Calculated properties

ZnAs2 in I4122 / HSE06 with spin-orbit coupling / calculated band gap 1.08 eV [experiment: ZnAs2 (P21/c): band gap = 0.92 eV]
Cs3RbAgI3 in R-3m, rhombohedral / HSE06 / calculated band gap 2.34 eV